[r2SCAN] Σ17 (223)[1-10] symmetric tilt grain boundary in CsCl-type RhAl (remark: not checked against measurements): excess energy of the grain boundary per unit area = 1.619 J m⁻², excess volume per unit interface area = 0.38 angstrom
[r2SCAN] Ir (fcc) GB Σ9 (771)/(-5-57) (asymmetric tilt about [1-10]) (remark: this method missed its lab check): excess energy of the grain boundary per unit area = 1.435 J m⁻², excess volume per unit interface area = 0.30 angstrom
[r2SCAN] the Σ15 (5-12)[11-2] symmetric tilt grain boundary in fcc Al (remark: this method missed its lab check): excess energy of the grain boundary per unit area = 0.623 J m⁻², excess volume per unit interface area = 0.47 angstrom
[RPBE] the (42-61) twin boundary in WC-type MoP (remark: not checked against measurements): excess energy of the grain boundary per unit area = 1.629 J m⁻²
[r2SCAN] the Σ21 (111) twist grain boundary in rock-salt TiN (remark: not checked against measurements): excess energy of the grain boundary per unit area = 1.785 J m⁻², excess volume per unit interface area = 0.24 angstrom
[r2SCAN] the Σ17 (334)[1-10] symmetric tilt grain boundary in fcc Au (remark: this method missed its lab check; a lower structure may exist; may depend on the cell's size): excess energy of the grain boundary per unit area = 0.255 J m⁻², excess volume per unit interface area = 0.27 angstrom
[PBEsol] (-103) twin boundary in m-HfO2 (remark: not checked against measurements; a lower structure may exist; may depend on the cell's size): excess energy of the grain boundary per unit area = 1.512 J m⁻²
[r2SCAN] (21-31) twin boundary in WC-type WC (remark: not checked against measurements): excess energy of the grain boundary per unit area = 3.71 J m⁻², excess volume per unit interface area = 0.34 angstrom
[RPBE] 88° (-3 -4 1)/(1 2 -1) asymmetric grain boundary in FeB-type TiSi (remark: not checked against measurements): excess energy of the grain boundary per unit area = 1.19 J m⁻²
[PBEsol] (552)/(112)[1-10] Σ3 asymmetric tilt GB in CsCl-structured NiAl (remark: not checked against measurements; a lower structure may exist): excess energy of the grain boundary per unit area = 0.752 J m⁻²
[r2SCAN] (31-44) TB in hcp-Zr (remark: this method missed its lab check; a lower structure may exist; may depend on the cell's size): excess energy of the grain boundary per unit area = 0.689 J m⁻², excess volume per unit interface area = 0.05 angstrom
[RPBE] Σ73 (1 1 12)[1-10] symmetric tilt grain boundary in bcc Mo (remark: the same calculation in r2SCAN missed its lab check; may depend on the cell's size): excess energy of the grain boundary per unit area = 1.465 J m⁻²
[PBEsol] Σ13 (320)[001] symmetric tilt grain boundary in rock-salt TaC (remark: not checked against measurements): excess energy of the grain boundary per unit area = 2.348 J m⁻²
[r2SCAN] Σ5 (310)[001] symmetric tilt grain boundary in θ-CuAl2 (remark: not checked against measurements; may include another fault beside the boundary): excess energy of the grain boundary per unit area = 0.273 J m⁻², excess volume per unit interface area = 0.07 angstrom
[PBEsol] Σ21 (4-21)[11-2] symmetric tilt grain boundary in L12 Al3Sc (remark: not checked against measurements): excess energy of the grain boundary per unit area = 1.024 J m⁻²
[PBEsol] Σ17(410)[001] STGB in rocksalt TiC (remark: not checked against measurements): excess energy of the grain boundary per unit area = 2.646 J m⁻²
[HSE06] the Σ59 (553)[1-10] symmetric tilt grain boundary in diamond-cubic C (remark: not checked against measurements): excess energy of the grain boundary per unit area = 2.296 J m⁻²
[RPBE] (11-25)/(11-25) symmetric tilt interface with common [1-100] axis between two grains of hcp Re (remark: the same calculation in r2SCAN missed its lab check): excess energy of the grain boundary per unit area = 1.776 J m⁻²
[r2SCAN] [001] symmetric tilt Σ13(510) boundary of fcc Cu (remark: this method missed its lab check): excess energy of the grain boundary per unit area = 0.942 J m⁻², excess volume per unit interface area = 0.22 angstrom
[PBEsol] the (307)[010] symmetric tilt grain boundary in C11b WSi2 (remark: not checked against measurements): excess energy of the grain boundary per unit area = 1.736 J m⁻²
[r2SCAN] the Σ3 (55-7)/(-1-13)[1-10] asymmetric tilt grain boundary in fcc Rh (remark: this method missed its lab check): excess energy of the grain boundary per unit area = 1.236 J m⁻², excess volume per unit interface area = 0.22 angstrom
[PBEsol] [001] symmetric tilt GB Σ25(430) of body-centred cubic Nb (remark: the same calculation in r2SCAN missed its lab check; may depend on the cell's size): excess energy of the grain boundary per unit area = 0.775 J m⁻²
[PBEsol] Σ99 (557)[1-10] symmetric tilt grain boundary in rock-salt MgO (remark: not checked against measurements): excess energy of the grain boundary per unit area = 2.230 J m⁻²
[r2SCAN] asymmetric 33.6° grain boundary (-2 -13 5)/(-3 -3 2) (Σ33) in CsCl-type IrAl (remark: not checked against measurements; a lower structure may exist): excess energy of the grain boundary per unit area = 1.51 J m⁻²